## Cu3Au-type ScIr₃
HSE06 hybrid DFT results
calculated bandgap energy: 0.0 eV

## monoclinic Tl₂PuO₂F₄ [C2/m]
HSE06 hybrid DFT results
calculated bandgap energy: 3.1 eV

## tetragonal Li₄Au₂CdGe [P4̄m2]
HSE06 hybrid DFT results
calculated bandgap energy: 0.0 eV

## monoclinic Ba₃Ag₂P₄ [C2/m]
HSE06 hybrid DFT results
calculated bandgap energy: 0.0 eV

## rhombohedral Rb₆ZrF₁₂ [R3̄]
HSE06 hybrid DFT results
calculated bandgap energy: 0.0 eV

## Cs3TaTe4 [I-43m]
HSE06 hybrid DFT results
calculated bandgap energy: 2.2 eV

## orthorhombic CaNi₂O₃(O₂) [Pmmn]
HSE06 hybrid DFT results
calculated bandgap energy: 1.8 eV

## orthorhombic Sm₂UN₄ [Pbam]
HSE06 hybrid DFT results
remark: 4f levels left out
calculated bandgap energy: 2.4 eV